DFT results

AlN (aluminium nitride), Ga_Al–Ge_Al complex, charge 0, spin 1/2, about Cs symmetry, nucleus: Al with 4 N at 1.86 to 1.90 Å, 3.16 Å from the atom with the most spin, mean of 2 alike
functional: PBEsol on HSE06 geometries
remark: this charge is never the stable one; rough, as it's sensitive to the k-mesh; the isotropic part lacks core polarization
²⁷Al isotropic hyperfine coupling constant: 17.1 MHz
²⁷Al anisotropic hyperfine constant b (A∥ = a + 2b): 1.17 MHz